- ordered spinel Mn3NiLi2O8, (100) slab: r2SCAN ionization potential 5.46 eV
- CuV2O6 [I-42d], (100) surface: r2SCAN ionization potential 7.70 eV
- LaAlGe3O9 [R-3], (0001) surface: r2SCAN ionization potential 8.55 eV
- P2Te3 [P21/c, #14], (010) slab: r²SCAN+rVV10 ionization potential 4.90 eV
- cubic double perovskite UZnBa2O6, (111) slab: r2SCAN ionization potential 4.66 eV
- Nb2SnO7 [C2/c, #15], (11-1) slab: r2SCAN ionization potential 8.36 eV
- Bi2S3 [Ia-3], (111) surface: r²SCAN+rVV10 ionization potential 5.80 eV
- Ga5O6N [P63mc, #186], (10-10) slab: r²SCAN+rVV10 ionization potential 7.53 eV
- RaCO3 [Pnma, #62], (101) slab: r²SCAN+rVV10 ionization potential 4.96 eV
- InSbO4 [P21/c], (11-1) surface: r2SCAN ionization potential 7.71 eV
- InAs3O9 [R-3m], (10-11) surface: r²SCAN+rVV10 ionization potential 7.83 eV
- orthorhombic BeSiN2 [Pna21], (110) surface: r2SCAN ionization potential 5.50 eV
- CsKAl6O4N4 [C222], (010) surface: r²SCAN+rVV10 ionization potential 1.30 eV
- As2S9 [R32, #155], (0001) slab: r²SCAN+rVV10 ionization potential 6.23 eV
- Sr3Tl2O4 [P-3m1, #164], (0001) slab: r²SCAN+rVV10 ionization potential 5.46 eV
- TlNi2GeO7As [P-3, #147], (0001) slab: r²SCAN+U+rVV10 ionization potential 5.45 eV
- Al5In4Sb9 [I-4m2, #119], (332) slab: r²SCAN+rVV10 ionization potential 4.93 eV
- CdAgBa3S3F3 [Pmmn, #59], (106) slab: r2SCAN ionization potential 3.48 eV
- Ca2GeO4 [Pbam, #55], (111) slab: r2SCAN ionization potential 4.66 eV
- NiScAlO4 [P4122], (110) surface: r²SCAN+U ionization potential 5.24 eV
- Sc3Ba4O8 [I4/mmm, #139], (001) slab: r2SCAN ionization potential 2.57 eV
- VZnBiCaO6 [P21, #4], (102) slab: r2SCAN ionization potential 6.18 eV
- Ti3Na2O7 [P21/m, #11], (001) slab: r2SCAN ionization potential 5.37 eV
- zincblende BeS, (110) slab: r²SCAN+rVV10 ionization potential 6.74 eV